crystal; case; theory; remark; adsorption energy of the reacted state relative to the gas-phase molecule (negative if exothermic) [eV]
WCl6(ads) on a-HfO2, OH site density 6.7 /nm²; coverage 0.84 per nm², reacted: split into WCl5 (on Hf and O) and Cl (on Hf), 1 W-Cl bond opened; HSE06-D3//r2SCAN+rVV10; "not checked against measurements; one small patch, and a learned potential made the glass; other products may be lower"; -3.03